DFT results

We ran r2SCAN ΔSCF on Rh_Si in zinc-blende SiGe (F-43m) (an ordered alloy, charge +1, atom: Rh with 4 Ge at 2.39 Å, part of the defect) (remark: such values missed their lab check, which had only other elements; the reference defect: metastable, as the same atoms form a lower defect; one k-point can split like atoms by about 0.3 eV) and found that its initial-state term of ΔE_B(Rh 3d) (reference: Rh on the Si site, defect charge -1) is 1.06 eV.